First-principles data

crystal, symmetry, functional, result
Rb3Ta(O2)4, I-42m, r2SCAN meta-GGA, hole mass (in the ab plane) 4.7 m_e
Er(ClO4)3, P63/m, r2SCAN meta-GGA, hole mass (in the ab plane) 31 m_e; hole mass (along c) 3.3 m_e
TbDyO₂(CN₂), "P3m1, trigonal", r2SCAN meta-GGA, hole mass (in the ab plane) 2.8 m_e; hole mass (along c) 3.2 m_e
B₂SO₆, "Ibam, orthorhombic", r2SCAN meta-GGA, hole mass (along c) 2.1 m_e; hole mass (along a) 2.7 m_e; hole mass (along b) 3.9 m_e
Na2GeAs2, Ibam, r²SCAN+rVV10, hole mass (along c) 1.1 m_e; hole mass (along a) 1.2 m_e; hole mass (along b) 4.2 m_e
BaNH, "Cmcm, orthorhombic", r2SCAN meta-GGA, hole mass (along a) 0.47 m_e; hole mass (along b) 1.9 m_e; hole mass (along c) 2.7 m_e
BaYCuTe3, Cmcm, r²SCAN+rVV10, hole mass (along a) 0.27 m_e; hole mass (along c) 0.69 m_e; hole mass (along b) 0.84 m_e
TlLuGeS₃, "P2₁/m, monoclinic", r²SCAN+rVV10, hole mass (along b) 0.32 m_e; hole mass (at 6° from a) 0.54 m_e; hole mass (at 6° from the normal to the ab plane) 1.1 m_e
LaSiP₃, "Pna2₁, orthorhombic", r2SCAN meta-GGA, hole mass (along c) 1.7 m_e; hole mass (along a) 2.5 m_e; hole mass (along b) 4.6 m_e
C₁₀H₂Ag₄O₈, "P2₁/c, monoclinic", r²SCAN+rVV10, hole mass (along [101]) 1.2 m_e; hole mass (along b) 3.9 m_e; hole mass (at 12° from [10−1]) 5.8 m_e
RbNbWO₆, "Imma, orthorhombic", r2SCAN meta-GGA, hole mass (along b) 1.4 m_e; hole mass (along c) 2.6 m_e; hole mass (along a) 4.6 m_e
AgC₆F₅, "Cmcm, orthorhombic", r²SCAN+rVV10, hole mass (along b) 0.66 m_e; hole mass (along c) 0.74 m_e; hole mass (along a) 8.4 m_e
CaHfSi₂O₇, "C2, monoclinic", r2SCAN meta-GGA, hole mass (at 4° from [10−1]) 2.5 m_e; hole mass (along b) 4.5 m_e; hole mass (at 25° from [101]) 5.2 m_e
C16H12K2O6, P21/c, r²SCAN+rVV10, hole mass (along b) 4.8 m_e
SbOF₃, "P2₁/c, monoclinic", r²SCAN+rVV10, hole mass (along b) 12 m_e; hole mass (at 11° from the normal to the bc plane) 40 m_e
Fr₂NaRh₃F₁₂, "R3̄m, rhombohedral", r2SCAN meta-GGA, hole mass (in the ab plane) 5.9 m_e
BaNb₂O₆, "P3̄1m, trigonal", r2SCAN meta-GGA, hole mass (in the ab plane) 1.2 m_e; hole mass (along c) 1.5 m_e
C15H13F, Cc, r²SCAN+rVV10, hole mass (along b) 13 m_e; hole mass (at 3° from [10−1]) 14 m_e; hole mass (along [101]) 48 m_e
Na₃Nd₂TmTe₆, "C2/m, monoclinic", r²SCAN+rVV10, hole mass (along a) 0.42 m_e; hole mass (along b) 0.42 m_e; hole mass (normal to the ab plane) 2.0 m_e
Ca₄HoO(BO₃)₃, "Cm, monoclinic", r2SCAN meta-GGA, hole mass (along b) 2.7 m_e; hole mass (at 15° from [101]) 3.2 m_e; hole mass (at 28° from [10−1]) 26 m_e
CaYCuS₃, "Pnma, orthorhombic", r2SCAN meta-GGA, hole mass (along b) 0.48 m_e; hole mass (along c) 9.6 m_e; hole mass (along a) 15 m_e
Rb₃BiSb₂O₆, "P3̄m1, trigonal", r2SCAN meta-GGA, hole mass (in the ab plane) 0.35 m_e; hole mass (along c) 0.56 m_e
Dy(IO₃)₃, "P2₁/c, monoclinic", r2SCAN meta-GGA, hole mass (at 14° from c) 3.4 m_e; hole mass (along b) 8.6 m_e; hole mass (at 14° from the normal to the bc plane) 9.1 m_e
CsKLi2Te2, P4mm, r²SCAN+rVV10, hole mass (in the ab plane) 0.78 m_e; hole mass (along c) 5.6 m_e